Simulation summary

Calculations on Sc2TiN2 (Immm) (on the lattice of Sc2ZrN2) with r²SCAN yield an electron-phonon resistivity at 300 K of 49.6 uOhm cm.

With DSH, we obtain for CaCd₂O₄Rb₂ (#12) a theoretical energy gap of 3.86 eV.

Calculations on 2H-MoTe2 (P63/mmc) with PBEsol+DMFT yield a largest long-lived d-shell local moment in the paramagnetic state of 0.057 μB and a highest instantaneous on-site magnetic moment of the d electrons of 1.786 μB.

Calculations on HfTe (#109) with r²SCAN yield a wavenumber of the lowest-lying optical phonon at the Brillouin zone centre (negative if imaginary) of 92.83 cm^-1.

Calculations on Rb2SF4Cl2 (I4/mmm) (on the lattice of Cs2SF4Cl2) with evGW0@r2SCAN yield a theoretical direct gap Eg,dir of 5.267 eV.

With MACE-MPA-0 (machine-learned potential), we obtain for GaInO₇Zn₄ (#194) ((0001) biaxial strain, ε = +1.2%) a volume of 12.5 Å³ per atom.

With r2SCAN+SOC, we obtain for Mo3WO12 (P1) (-1.5% biaxial strain in the (001) plane) a strain energy of 1.704 meV per atom and an average in-plane normal stress (+ tensile, − compressive) of -1.481 GPa.

Calculations on InAl2P2As (I-4m2) with PET-OMat-S (machine-learned potential) yield a formation enthalpy of -0.44 eV atom⁻¹.

With HSE06, we obtain for HfIr₂Ta (#6) a volume of 17.0 Å³ per atom.

With PET-OMAD-S (machine-learned potential), we obtain for AuGeSb (#198) a volume of 21.7 Å³ per atom.

With r2SCAN+SOC, we obtain for LaPtRhY (#38) a formation enthalpy of -1.04 eV atom⁻¹.

With GGA-PBEsol, we obtain for Ge₂LaPdSi (#107) ((100) biaxial strain, ε = +2%) (remark: doubtful) a strain energy of 5.689 meV per atom.